Calculated properties

trigonal Rb2Sc2In2O7 (space group P-31m) by r²SCAN -> cell volume per atom 15.1 A^3/atom
Zn4Si2O7(OH)2·H2O (space group Imm2) by r²SCAN -> computed electronic band gap 3.84 eV
rhombohedral Ir3S8 (space group R-3) by anisotropic Eliashberg theory in PBEsol -> anisotropic Eliashberg T_c 3.9 K
tetragonal MgInAlS4 (space group P4_122) by HSE06 -> computed electronic band gap 2.75 eV
Sr9Cu2Zn4O14 (space group C2/m), (100) surface by r²SCAN -> surface formation energy 0.69 J m⁻²
orthorhombic Lu5Ge4 (space group Cmce) by r²SCAN -> ΔE_f -0.91 eV atom⁻¹
rhombohedral CsPt2S3 (space group R-3m) by an optimally tuned hybrid with spin-orbit coupling -> computed electronic band gap 2.27 eV
Hf6In2N (space group Fm-3m) by r²SCAN -> ΔE_f -0.55 eV atom⁻¹